Simulation summary

* orthorhombic Sn2ZrGeSi4O16 (Fmmm, No. 69): PBEsol (remark: doubtful: the cell and its end members may not have kept one structure) energy of mixing from SnGeSi2O8 and SnZrSi2O8 in the Pmmm structure 12.08 meV/atom